Crystal, System, Functional, Remark, IR intensity per cell from the dynamic dipole normal to the surface [km/mol]
low-cristobalite SiO2(101) (single-silanol coverage: 4.9 nm⁻²), "band of the O-H stretch of weakly hydrogen-bonded OH bonded to Si (the higher in wavenumber of 2 such; 2 modes per cell) at the reacting site before the step O-SiMe3* + AlMe3 → O-AlMe2* + SiMe4 (earlier: SiMe3(NMe2) binds at O-H and loses NMe2 as HNMe2), in-plane cell area of 1.6 nm²", DFT-PBEsol, not checked against measurements, 0.4